Simulation summary

crystal; symmetry; case; method; remark; Q (V_Ta mechanism, equilibrium, Ta-rich, from the most stable site) [eV]; N-rich equilibrium activation enthalpy of diffusion via V_Ta, with its most stable site as the zero of energy [eV]
hexagonal tantalum nitride; P-62m; Re impurity, Δμi ≤ 0 and vacancy E_f ≥ 0 as the only bounds on the rich limits, no limits from other compounds; RPBE on r2SCAN geometries; "the same calculation in r2SCAN missed its lab check; may not be converged with the cell's size; this route is in doubt"; 5.33; 3.36